Simulation summary

| crystal | case | method | remark | Fermi contact hyperfine constant of ⁷⁵As [MHz] | ⁷⁵As dipolar hyperfine coupling A_dip (A∥ = A_iso + 2A_dip) [MHz] |
|---|---|---|---|---|---|
| zinc-blende gallium arsenide | Ga_As–N_As pair, charge -1, spin 1/2, about C1 symmetry, nucleus: As with 4 Ga at 2.44 to 2.59 Å, 3.81 Å from the atom with the most spin | r2SCAN on HSE06 geometries | the isotropic part lacks core polarization; in a test radical the isotropic part was over 25% off the all-electron value | 69.5 | 15.5 |